Relaxed structures from a DFT study of a W vacancy near the interface of h-BN on monolayer WSe2

They can include metastable forms and reference structures, such as a clean host or a free molecule. Learned potentials proposed many of the starting structures, and made any amorphous part.

A periodic cell (B84N84Se32W15, charge -2), relaxed in r2SCAN+rVV10:
215
Lattice="13.1978 0 0 0 11.4296 0 0 0 16.7688" pbc="T T T"
Se 7.655 1.26 1.542
Se 4.278 6.838 1.546
Se 2.637 9.663 1.534
Se 10.901 1.237 1.595
Se 4.378 1.259 1.555
Se 2.619 4.014 1.586
Se 5.967 4.078 1.579
Se 9.253 4.111 1.574
Se 12.535 4.071 1.589
Se 0.97 6.898 1.58
Se 7.574 6.971 1.567
Se 10.876 6.958 1.582
Se 5.844 9.843 1.622
Se 9.219 9.812 1.573
Se 12.54 9.813 1.585
Se 1.09 1.145 1.752
W 9.236 0.287 3.241
W 5.985 0.421 3.218
W 7.629 3.132 3.237
W 4.302 3.152 3.242
W 2.63 5.927 3.238
W 5.954 5.981 3.234
W 9.221 6.015 3.24
W 12.513 5.977 3.245
W 4.176 8.712 3.216
W 0.949 8.806 3.231
W 7.562 8.868 3.23
W 10.873 8.869 3.243
W 12.537 0.291 3.279
W 0.955 3.094 3.28
W 10.88 3.148 3.255
Se 2.635 9.743 4.831
Se 5.832 9.848 4.819
Se 10.867 1.24 4.92
Se 4.337 1.251 4.862
Se 7.628 1.254 4.926
Se 2.638 4.034 4.915
Se 5.969 4.085 4.893
Se 9.239 4.116 4.913
Se 12.515 4.096 4.928
Se 0.977 6.91 4.896
Se 4.278 6.862 4.914
Se 7.567 6.978 4.902
Se 10.87 6.959 4.902
Se 9.207 9.808 4.903
Se 12.542 9.79 4.911
Se 0.932 1.236 4.973
B 6.938 1.005 8.347
B 4.581 1.818 8.332
N 5.996 2.093 8.346
N 3.639 2.909 8.346
B 6.465 3.453 8.35
B 4.109 4.268 8.348
B 3.638 6.719 8.342
B 1.282 7.535 8.344
B 7.88 7.535 8.343
N 2.696 7.807 8.339
N 9.295 7.808 8.348
B 5.523 8.352 8.333
N 0.339 8.624 8.346
N 6.938 8.624 8.336
B 3.165 9.169 8.328
N 4.58 9.44 8.331
B 0.811 9.986 8.345
B 7.409 9.986 8.343
B 5.051 10.801 8.331
N 6.467 11.074 8.34
B 2.696 0.188 8.362
B 9.296 0.188 8.379
N 4.11 0.458 8.361
N 10.709 0.459 8.385
B 0.341 1.005 8.351
N 1.755 1.276 8.383
N 8.353 1.276 8.38
B 11.182 1.82 8.367
N 12.593 2.093 8.375
B 2.224 2.635 8.353
B 8.824 2.636 8.358
N 10.238 2.909 8.365
B 13.065 3.452 8.37
N 1.281 3.725 8.362
N 7.88 3.725 8.354
B 10.71 4.27 8.367
N 5.523 4.542 8.371
N 12.122 4.543 8.397
B 1.753 5.085 8.354
B 8.352 5.086 8.353
N 3.167 5.358 8.35
N 9.766 5.359 8.361
B 5.994 5.902 8.364
B 12.594 5.902 8.381
N 0.81 6.173 8.376
N 7.409 6.174 8.368
B 10.238 6.72 8.355
N 5.053 6.991 8.361
N 11.652 6.991 8.378
B 12.124 8.352 8.351
B 9.766 9.169 8.353
N 11.18 9.44 8.354
N 2.224 10.257 8.367
N 8.823 10.257 8.379
B 11.653 10.801 8.356
N 13.066 11.074 8.354
N 2.695 0.189 11.626
N 9.294 0.189 11.628
B 4.109 0.461 11.623
B 10.708 0.461 11.632
N 0.339 1.005 11.635
N 6.937 1.005 11.622
B 1.753 1.277 11.631
B 8.351 1.277 11.626
N 4.581 1.822 11.623
N 11.18 1.822 11.635
B 5.994 2.094 11.623
B 12.594 2.094 11.635
N 2.224 2.638 11.631
N 8.823 2.638 11.628
B 3.638 2.91 11.626
B 10.237 2.91 11.632
N 6.466 3.454 11.623
N 13.065 3.454 11.636
B 1.282 3.727 11.632
B 7.88 3.727 11.625
N 4.109 4.271 11.624
N 10.708 4.271 11.632
B 5.523 4.543 11.622
B 12.123 4.543 11.633
N 1.753 5.087 11.629
N 8.352 5.087 11.625
B 3.167 5.36 11.624
B 9.766 5.359 11.628
N 5.995 5.904 11.62
N 12.594 5.904 11.631
B 0.81 6.176 11.628
B 7.409 6.176 11.622
N 3.638 6.72 11.621
N 10.237 6.72 11.627
B 5.052 6.993 11.619
B 11.651 6.992 11.629
N 1.282 7.537 11.625
N 7.88 7.537 11.622
B 2.696 7.809 11.622
B 9.294 7.809 11.625
N 5.524 8.353 11.618
N 12.123 8.353 11.628
B 0.339 8.626 11.627
B 6.937 8.625 11.62
N 3.167 9.169 11.621
N 9.766 9.169 11.626
B 4.58 9.442 11.619
B 11.18 9.442 11.629
N 0.81 9.986 11.628
N 7.409 9.986 11.621
B 2.224 10.258 11.625
B 8.823 10.258 11.625
N 5.052 10.802 11.62
N 11.651 10.802 11.632
B 6.466 11.074 11.621
B 13.066 11.075 11.632
B 2.7 0.183 14.891
B 9.3 0.183 14.877
N 4.114 0.454 14.88
N 10.713 0.454 14.886
B 0.345 1 14.927
B 6.942 1 14.893
N 1.758 1.272 14.896
N 8.358 1.272 14.868
B 4.586 1.814 14.913
B 11.185 1.815 14.914
N 6 2.088 14.893
N 12.598 2.088 14.922
B 2.229 2.631 14.916
B 8.828 2.632 14.897
N 3.643 2.904 14.908
N 10.242 2.905 14.905
B 6.47 3.448 14.894
B 13.069 3.449 14.912
N 1.285 3.72 14.909
N 7.885 3.721 14.895
B 4.114 4.264 14.9
B 10.714 4.265 14.902
N 5.527 4.538 14.871
N 12.126 4.538 14.878
B 1.757 5.081 14.902
B 8.356 5.081 14.897
N 3.171 5.354 14.897
N 9.77 5.355 14.898
B 5.999 5.898 14.876
B 12.599 5.898 14.881
N 0.814 6.169 14.877
N 7.413 6.169 14.875
B 3.642 6.715 14.895
B 10.243 6.715 14.9
N 5.058 6.987 14.873
N 11.657 6.987 14.879
B 1.287 7.53 14.901
B 7.884 7.53 14.899
N 2.7 7.802 14.892
N 9.299 7.803 14.9
B 5.527 8.348 14.899
B 12.128 8.347 14.905
N 0.344 8.619 14.906
N 6.942 8.619 14.899
B 3.169 9.164 14.905
B 9.77 9.164 14.898
N 4.585 9.435 14.898
N 11.184 9.435 14.904
B 0.816 9.981 14.909
B 7.413 9.981 14.895
N 2.228 10.253 14.873
N 8.827 10.253 14.868
B 5.055 10.796 14.902
B 11.657 10.797 14.911
N 6.471 11.069 14.895
N 13.07 11.069 14.915

A periodic cell (B84N84Se32W15, charge -2), relaxed in r2SCAN+rVV10:
215
Lattice="13.1978 0 0 0 11.4296 0 0 0 16.7688" pbc="T T T"
Se 0.938 1.219 1.503
Se 4.334 1.227 1.629
Se 7.633 1.237 1.553
Se 10.871 1.223 1.557
Se 2.645 4.015 1.564
Se 5.973 4.064 1.586
Se 9.244 4.098 1.565
Se 12.521 4.078 1.55
Se 4.284 6.842 1.562
Se 0.983 6.889 1.58
Se 10.876 6.941 1.575
Se 7.573 6.96 1.575
Se 2.639 9.713 1.631
Se 9.212 9.791 1.574
Se 12.546 9.773 1.563
Se 5.839 9.831 1.657
W 9.242 0.269 3.236
W 12.543 0.274 3.197
W 0.961 3.077 3.198
W 4.308 3.135 3.242
W 7.634 3.114 3.242
W 10.886 3.13 3.222
W 2.636 5.909 3.238
W 5.96 5.963 3.243
W 9.228 5.997 3.238
W 12.52 5.959 3.233
W 0.955 8.788 3.24
W 7.568 8.85 3.247
W 10.879 8.851 3.233
W 5.991 0.403 3.261
W 4.182 8.694 3.259
Se 1.097 1.127 4.724
Se 4.39 1.247 4.934
Se 7.661 1.241 4.937
Se 10.908 1.218 4.883
Se 2.623 3.999 4.894
Se 5.975 4.062 4.901
Se 9.26 4.094 4.904
Se 12.541 4.053 4.888
Se 4.284 6.821 4.929
Se 0.976 6.883 4.896
Se 10.883 6.941 4.895
Se 7.58 6.954 4.91
Se 2.645 9.654 4.93
Se 5.849 9.824 4.855
Se 9.225 9.794 4.904
Se 12.548 9.795 4.889
B 0.341 1.005 8.318
N 1.755 1.277 8.349
B 4.582 1.819 8.334
B 11.181 1.82 8.332
N 12.594 2.093 8.323
B 2.225 2.636 8.33
N 3.639 2.909 8.339
N 10.238 2.909 8.341
B 13.065 3.453 8.333
N 1.281 3.725 8.337
B 4.11 4.269 8.346
B 10.71 4.27 8.344
B 1.753 5.085 8.344
B 8.352 5.086 8.35
N 3.167 5.358 8.349
N 9.766 5.359 8.348
B 10.239 6.72 8.346
B 1.283 7.535 8.345
B 7.88 7.535 8.348
N 9.295 7.808 8.346
B 5.523 8.353 8.347
B 12.124 8.352 8.341
N 0.34 8.624 8.34
N 6.939 8.624 8.347
B 3.166 9.169 8.339
B 9.766 9.169 8.348
N 4.581 9.44 8.347
N 11.18 9.44 8.342
B 0.812 9.985 8.335
B 5.051 10.801 8.344
B 11.653 10.801 8.335
N 13.066 11.074 8.329
B 2.696 0.187 8.354
B 9.296 0.188 8.37
N 4.11 0.458 8.367
N 10.709 0.459 8.361
B 6.938 1.005 8.355
N 8.354 1.277 8.38
N 5.997 2.093 8.356
B 8.824 2.637 8.35
B 6.466 3.453 8.354
N 7.881 3.725 8.352
N 5.523 4.543 8.376
N 12.122 4.543 8.367
B 5.995 5.902 8.371
B 12.595 5.902 8.365
N 0.81 6.173 8.37
N 7.41 6.174 8.373
B 3.639 6.72 8.351
N 5.054 6.992 8.373
N 11.653 6.992 8.367
N 2.696 7.806 8.352
B 7.409 9.986 8.351
N 2.224 10.258 8.37
N 8.823 10.258 8.377
N 6.467 11.074 8.351
N 2.693 0.194 11.619
N 9.292 0.194 11.619
B 4.107 0.466 11.622
B 10.706 0.466 11.615
N 0.336 1.01 11.611
N 6.935 1.01 11.624
B 1.75 1.282 11.615
B 8.349 1.282 11.62
N 4.578 1.827 11.622
N 11.177 1.827 11.611
B 5.992 2.098 11.623
B 12.591 2.098 11.611
N 2.222 2.643 11.615
N 8.82 2.643 11.618
B 3.635 2.915 11.62
B 10.235 2.915 11.614
N 6.464 3.459 11.623
N 13.063 3.459 11.611
B 1.279 3.731 11.614
B 7.878 3.731 11.621
N 4.107 4.276 11.622
N 10.706 4.276 11.614
B 5.521 4.548 11.624
B 12.12 4.548 11.613
N 1.75 5.092 11.617
N 8.349 5.092 11.621
B 3.164 5.364 11.621
B 9.763 5.364 11.618
N 5.992 5.909 11.626
N 12.591 5.909 11.616
B 0.808 6.181 11.618
B 7.406 6.181 11.624
N 3.636 6.725 11.625
N 10.234 6.725 11.619
B 5.05 6.997 11.626
B 11.649 6.997 11.618
N 1.279 7.541 11.621
N 7.878 7.541 11.625
B 2.693 7.814 11.623
B 9.292 7.813 11.622
N 5.521 8.358 11.627
N 12.12 8.358 11.618
B 0.337 8.63 11.619
B 6.935 8.63 11.626
N 3.164 9.174 11.624
N 9.763 9.174 11.621
B 4.578 9.446 11.626
B 11.177 9.446 11.618
N 0.807 9.991 11.618
N 7.406 9.99 11.625
B 2.222 10.263 11.62
B 8.82 10.263 11.622
N 5.05 10.807 11.626
N 11.649 10.807 11.615
B 6.463 11.079 11.625
B 13.063 11.079 11.614
B 2.695 0.192 14.883
B 9.294 0.192 14.868
N 4.109 0.463 14.884
N 10.708 0.463 14.861
B 0.34 1.01 14.896
B 6.937 1.009 14.9
N 1.754 1.281 14.862
N 8.352 1.281 14.867
B 4.58 1.823 14.913
B 11.181 1.824 14.88
N 5.995 2.097 14.901
N 12.592 2.098 14.872
B 2.223 2.639 14.893
B 8.823 2.641 14.888
N 3.638 2.913 14.9
N 10.237 2.913 14.882
B 6.464 3.457 14.898
B 13.064 3.457 14.877
N 1.28 3.729 14.885
N 7.879 3.729 14.893
B 4.108 4.273 14.899
B 10.708 4.274 14.88
N 5.522 4.547 14.876
N 12.121 4.547 14.85
B 1.751 5.089 14.891
B 8.351 5.09 14.893
N 3.166 5.363 14.896
N 9.765 5.363 14.887
B 5.993 5.907 14.882
B 12.593 5.906 14.865
N 0.809 6.178 14.868
N 7.408 6.178 14.878
B 3.637 6.724 14.903
B 10.237 6.724 14.892
N 5.052 6.995 14.884
N 11.651 6.996 14.868
B 1.281 7.539 14.9
B 7.879 7.539 14.903
N 2.694 7.811 14.905
N 9.293 7.812 14.898
B 5.522 8.357 14.912
B 12.123 8.356 14.895
N 0.338 8.628 14.899
N 6.937 8.628 14.91
B 3.164 9.173 14.917
B 9.765 9.173 14.893
N 4.579 9.444 14.914
N 11.178 9.444 14.892
B 0.81 9.99 14.901
B 7.408 9.99 14.904
N 2.222 10.262 14.878
N 8.822 10.262 14.868
B 5.05 10.805 14.914
B 11.652 10.806 14.89
N 6.466 11.078 14.907
N 13.065 11.078 14.892

A periodic cell (B84N84Se32W15, charge -2), relaxed in r2SCAN+rVV10:
215
Lattice="13.1978 0 0 0 11.4296 0 0 0 16.7688" pbc="T T T"
Se 10.867 1.182 1.55
Se 4.306 1.115 1.623
Se 7.625 1.149 1.578
Se 0.944 1.169 1.584
Se 2.691 3.938 1.581
Se 6.001 4.003 1.569
Se 9.271 4.032 1.569
Se 12.554 4.002 1.583
Se 1.04 6.776 1.557
Se 4.345 6.816 1.582
Se 7.644 6.883 1.579
Se 10.943 6.886 1.571
Se 2.692 9.624 1.588
Se 5.982 9.717 1.573
Se 9.314 9.729 1.576
Se 12.679 9.762 1.639
W 5.976 0.199 3.239
W 9.277 0.206 3.24
W 12.52 0.332 3.24
W 4.378 3.005 3.24
W 1.014 3.059 3.24
W 7.641 3.062 3.239
W 10.889 3.057 3.24
W 2.687 5.845 3.239
W 6.008 5.896 3.239
W 9.295 5.931 3.24
W 12.565 5.9 3.24
W 1.153 8.638 3.239
W 4.38 8.724 3.238
W 7.651 8.791 3.239
W 10.962 8.781 3.24
Se 12.679 9.762 4.841
Se 4.308 1.116 4.858
Se 7.624 1.149 4.901
Se 0.944 1.169 4.897
Se 10.867 1.182 4.93
Se 2.692 3.939 4.899
Se 6.001 4.003 4.909
Se 9.271 4.032 4.91
Se 12.554 4.002 4.897
Se 1.041 6.777 4.922
Se 4.345 6.817 4.896
Se 7.644 6.883 4.9
Se 10.943 6.886 4.908
Se 2.693 9.627 4.887
Se 5.981 9.717 4.905
Se 9.313 9.729 4.903
B 0.327 1.016 8.335
B 6.924 1.016 8.347
B 4.567 1.829 8.336
N 5.982 2.103 8.345
B 2.211 2.646 8.342
N 3.625 2.919 8.343
B 6.451 3.464 8.348
N 1.267 3.736 8.348
B 4.095 4.279 8.345
N 3.153 5.369 8.348
B 3.624 6.73 8.347
B 1.268 7.545 8.35
B 7.866 7.546 8.349
N 2.682 7.817 8.349
N 9.281 7.819 8.347
B 5.509 8.363 8.345
B 12.11 8.363 8.346
N 0.326 8.634 8.345
N 6.924 8.634 8.347
B 3.151 9.18 8.333
B 9.752 9.18 8.347
N 4.567 9.451 8.341
N 11.166 9.451 8.343
B 0.798 9.996 8.338
B 7.395 9.996 8.347
B 5.037 10.812 8.342
B 11.639 10.812 8.344
N 6.453 11.084 8.346
N 13.052 11.085 8.341
B 2.682 0.198 8.36
B 9.281 0.199 8.371
N 4.096 0.469 8.37
N 10.695 0.47 8.373
N 1.74 1.287 8.367
N 8.339 1.288 8.376
B 11.167 1.831 8.352
N 12.58 2.104 8.351
B 8.81 2.647 8.353
N 10.224 2.92 8.354
B 13.051 3.463 8.351
N 7.866 3.736 8.352
B 10.695 4.281 8.354
N 5.509 4.553 8.372
N 12.108 4.553 8.378
B 1.738 5.096 8.351
B 8.337 5.097 8.352
N 9.752 5.37 8.353
B 5.98 5.913 8.369
B 12.581 5.913 8.376
N 0.796 6.184 8.38
N 7.395 6.185 8.374
B 10.225 6.731 8.351
N 5.039 7.002 8.371
N 11.639 7.002 8.376
N 2.21 10.268 8.365
N 8.809 10.268 8.372
N 2.68 0.202 11.624
N 9.279 0.202 11.624
B 4.094 0.474 11.624
B 10.693 0.474 11.624
N 0.323 1.018 11.624
N 6.922 1.018 11.624
B 1.738 1.29 11.624
B 8.336 1.29 11.624
N 4.566 1.835 11.624
N 11.165 1.835 11.624
B 5.979 2.107 11.624
B 12.579 2.107 11.624
N 2.209 2.651 11.624
N 8.808 2.651 11.624
B 3.623 2.923 11.624
B 10.222 2.923 11.624
N 6.451 3.468 11.624
N 13.05 3.468 11.624
B 1.266 3.74 11.624
B 7.865 3.74 11.624
N 4.094 4.284 11.624
N 10.693 4.284 11.624
B 5.508 4.556 11.624
B 12.108 4.556 11.624
N 1.738 5.101 11.624
N 8.336 5.1 11.623
B 3.152 5.373 11.624
B 9.751 5.373 11.624
N 5.98 5.917 11.623
N 12.579 5.917 11.624
B 0.795 6.189 11.624
B 7.394 6.189 11.623
N 3.623 6.733 11.623
N 10.222 6.733 11.624
B 5.037 7.006 11.623
B 11.636 7.006 11.624
N 1.266 7.55 11.624
N 7.865 7.55 11.623
B 2.68 7.822 11.624
B 9.279 7.822 11.624
N 5.508 8.366 11.623
N 12.107 8.366 11.624
B 0.324 8.639 11.624
B 6.922 8.638 11.623
N 3.152 9.183 11.624
N 9.751 9.182 11.624
B 4.565 9.455 11.623
B 11.165 9.455 11.624
N 0.795 9.999 11.624
N 7.394 9.999 11.623
B 2.209 10.271 11.624
B 8.808 10.271 11.624
N 5.037 10.815 11.624
N 11.636 10.815 11.624
B 6.45 11.088 11.624
B 13.05 11.088 11.624
B 2.682 0.198 14.888
B 9.281 0.199 14.877
N 4.096 0.469 14.878
N 10.695 0.469 14.875
B 0.327 1.016 14.913
B 6.924 1.015 14.901
N 1.741 1.287 14.881
N 8.339 1.287 14.871
B 4.567 1.829 14.912
B 11.168 1.83 14.896
N 5.982 2.103 14.902
N 12.58 2.104 14.897
B 2.211 2.646 14.906
B 8.81 2.647 14.894
N 3.625 2.919 14.905
N 10.224 2.92 14.893
B 6.451 3.463 14.899
B 13.051 3.463 14.898
N 1.267 3.736 14.9
N 7.866 3.736 14.895
B 4.096 4.279 14.902
B 10.695 4.281 14.893
N 5.509 4.553 14.875
N 12.108 4.553 14.87
B 1.739 5.096 14.897
B 8.338 5.097 14.895
N 3.153 5.369 14.9
N 9.752 5.37 14.894
B 5.981 5.913 14.878
B 12.581 5.913 14.873
N 0.796 6.184 14.867
N 7.395 6.184 14.873
B 3.624 6.73 14.9
B 10.225 6.73 14.896
N 5.04 7.002 14.876
N 11.639 7.002 14.872
B 1.269 7.545 14.898
B 7.866 7.545 14.898
N 2.682 7.817 14.898
N 9.281 7.818 14.9
B 5.509 8.363 14.902
B 12.11 8.363 14.902
N 0.326 8.634 14.903
N 6.925 8.634 14.899
B 3.152 9.179 14.914
B 9.752 9.18 14.901
N 4.567 9.45 14.906
N 11.166 9.451 14.904
B 0.798 9.996 14.91
B 7.395 9.996 14.9
N 2.21 10.268 14.882
N 8.809 10.268 14.875
B 5.037 10.812 14.906
B 11.639 10.812 14.904
N 6.453 11.084 14.901
N 13.052 11.084 14.907

A periodic cell (B84N84Se32W15, charge -1, net moment 1 μB), relaxed in r2SCAN+rVV10:
215
Lattice="13.1978 0 0 0 11.4296 0 0 0 16.7688" pbc="T T T"
Se 4.477 1.148 1.544
Se 7.753 1.157 1.542
Se 4.369 6.741 1.537
Se 2.719 9.545 1.479
Se 11.005 1.139 1.607
Se 2.72 3.883 1.632
Se 6.063 3.979 1.56
Se 9.349 4.003 1.577
Se 12.62 3.976 1.597
Se 1.068 6.777 1.57
Se 7.683 6.858 1.557
Se 10.98 6.855 1.581
Se 5.983 9.712 1.554
Se 9.338 9.711 1.567
Se 12.65 9.725 1.601
Se 1.195 1.062 1.789
W 6.072 0.249 3.163
W 9.33 0.182 3.242
W 7.705 3.041 3.233
W 2.727 5.838 3.24
W 6.048 5.886 3.222
W 9.323 5.91 3.239
W 1.086 8.693 3.213
W 4.311 8.652 3.177
W 7.666 8.764 3.21
W 10.98 8.761 3.246
W 12.616 0.192 3.311
W 1.003 2.996 3.304
W 4.462 3.035 3.271
W 10.973 3.049 3.268
W 12.61 5.881 3.255
Se 4.393 1.166 4.84
Se 2.74 9.739 4.754
Se 5.953 9.736 4.81
Se 7.676 1.137 4.899
Se 10.936 1.142 4.935
Se 2.738 3.929 4.912
Se 6.086 4.016 4.91
Se 9.321 4.012 4.915
Se 1.085 6.814 4.904
Se 4.378 6.8 4.891
Se 7.667 6.88 4.891
Se 10.963 6.859 4.912
Se 9.307 9.702 4.898
Se 12.653 9.684 4.912
Se 0.95 1.177 5.047
Se 12.588 4.012 4.953
B 6.912 1.033 8.339
B 4.555 1.847 8.338
N 5.97 2.121 8.337
N 3.613 2.936 8.348
B 6.44 3.481 8.344
N 7.854 3.754 8.347
B 4.083 4.297 8.344
N 3.141 5.386 8.341
B 3.612 6.747 8.335
B 1.256 7.563 8.346
B 7.854 7.563 8.338
N 2.67 7.835 8.326
N 9.269 7.836 8.342
B 5.497 8.381 8.324
N 0.314 8.651 8.348
N 6.912 8.652 8.323
B 3.14 9.197 8.32
B 9.74 9.197 8.348
N 4.555 9.468 8.316
B 0.785 10.014 8.346
B 7.383 10.014 8.331
B 5.025 10.829 8.323
N 6.441 11.102 8.324
B 2.67 0.216 8.364
B 9.269 0.216 8.373
N 4.084 0.487 8.356
N 10.683 0.487 8.387
B 0.315 1.033 8.365
N 1.729 1.304 8.395
N 8.327 1.305 8.369
B 11.155 1.848 8.377
N 12.567 2.121 8.385
B 2.198 2.663 8.364
B 8.798 2.665 8.357
N 10.212 2.937 8.367
B 13.039 3.481 8.378
N 1.255 3.753 8.364
B 10.683 4.298 8.37
N 5.497 4.571 8.357
N 12.096 4.571 8.396
B 1.726 5.113 8.356
B 8.326 5.114 8.351
N 9.74 5.387 8.356
B 5.968 5.931 8.356
B 12.568 5.931 8.386
N 0.784 6.202 8.377
N 7.383 6.202 8.36
B 10.212 6.748 8.357
N 5.027 7.02 8.35
N 11.626 7.02 8.382
B 12.098 8.38 8.357
N 11.154 9.468 8.351
N 2.198 10.285 8.353
N 8.797 10.286 8.362
B 11.627 10.83 8.361
N 13.04 11.102 8.359
N 2.667 0.214 11.624
N 9.266 0.214 11.625
B 4.081 0.487 11.618
B 10.681 0.486 11.633
N 0.311 1.031 11.639
N 6.909 1.031 11.616
B 1.725 1.303 11.632
B 8.323 1.303 11.623
N 4.553 1.847 11.619
N 11.152 1.847 11.639
B 5.966 2.119 11.617
B 12.566 2.119 11.64
N 2.196 2.664 11.633
N 8.795 2.664 11.626
B 3.61 2.936 11.624
B 10.209 2.936 11.634
N 6.438 3.48 11.617
N 13.037 3.48 11.641
B 1.254 3.752 11.635
B 7.852 3.752 11.621
N 4.082 4.297 11.62
N 10.68 4.296 11.634
B 5.495 4.569 11.616
B 12.095 4.569 11.636
N 1.725 5.113 11.628
N 8.324 5.113 11.621
B 3.139 5.385 11.62
B 9.738 5.385 11.627
N 5.967 5.929 11.612
N 12.566 5.929 11.632
B 0.782 6.202 11.628
B 7.381 6.201 11.615
N 3.61 6.746 11.613
N 10.209 6.746 11.626
B 5.024 7.018 11.61
B 11.623 7.018 11.629
N 1.253 7.562 11.621
N 7.852 7.562 11.614
B 2.668 7.835 11.616
B 9.266 7.834 11.621
N 5.496 8.379 11.607
N 12.095 8.379 11.628
B 0.311 8.651 11.625
B 6.909 8.651 11.611
N 3.139 9.195 11.612
N 9.738 9.195 11.623
B 4.553 9.467 11.61
B 11.152 9.467 11.628
N 0.782 10.011 11.627
N 7.381 10.011 11.613
B 2.196 10.284 11.621
B 8.795 10.283 11.62
N 5.024 10.828 11.611
N 11.623 10.828 11.633
B 6.438 11.1 11.613
B 13.037 11.1 11.633
B 2.669 0.206 14.885
B 9.269 0.206 14.877
N 4.083 0.477 14.87
N 10.682 0.477 14.893
B 0.314 1.023 14.928
B 6.911 1.023 14.883
N 1.727 1.295 14.902
N 8.327 1.295 14.866
B 4.555 1.837 14.899
B 11.154 1.838 14.915
N 5.97 2.111 14.886
N 12.568 2.111 14.932
B 2.198 2.654 14.918
B 8.797 2.655 14.893
N 3.613 2.927 14.907
N 10.212 2.927 14.909
B 6.439 3.471 14.888
B 13.039 3.472 14.921
N 1.255 3.743 14.92
N 7.854 3.744 14.895
B 4.083 4.287 14.898
B 10.682 4.288 14.907
N 5.497 4.561 14.874
N 12.095 4.561 14.894
B 1.726 5.104 14.902
B 8.325 5.105 14.893
N 3.14 5.377 14.899
N 9.739 5.377 14.903
B 5.968 5.921 14.866
B 12.568 5.921 14.882
N 0.783 6.192 14.874
N 7.382 6.192 14.867
B 3.611 6.738 14.88
B 10.212 6.738 14.897
N 5.027 7.01 14.859
N 11.626 7.01 14.878
B 1.256 7.553 14.886
B 7.854 7.553 14.886
N 2.669 7.824 14.874
N 9.268 7.826 14.898
B 5.496 8.371 14.878
B 12.098 8.37 14.9
N 0.313 8.642 14.901
N 6.912 8.642 14.885
B 3.139 9.187 14.888
B 9.739 9.187 14.898
N 4.554 9.458 14.882
N 11.153 9.458 14.909
B 0.785 10.003 14.904
B 7.382 10.004 14.885
N 2.197 10.276 14.87
N 8.796 10.276 14.874
B 5.024 10.819 14.885
B 11.626 10.819 14.913
N 6.44 11.092 14.887
N 13.039 11.092 14.921
